Calculated properties

Compound; Case; Method; Remark; Result
4H-silicon carbide; (B_Si + C_i) complex, lowest-energy configuration for each charge state; HSE06; "its two charges lie on unlike sites or axes; not checked against measurements"; "donor level (+1/0) above E_v 1.74 eV; pressure dependence of the (+1/0) level above E_V, d(E_T − E_V)/dP 4 meV/GPa; pressure coefficient of E_C − ε(+1/0) -2 meV/GPa"
Si solute at a Σ27 [1-10](115) symmetric tilt GB in FCC Cu; Γ = 1/1.00 atoms/nm²; PBEsol; only its sign in r2SCAN was checked against measurements; effect of solute on work of separation, per solute atom, Rice-Wang (positive = cohesion-enhancing, negative = embrittling), ground-state solute site on either fracture surface -0.22 eV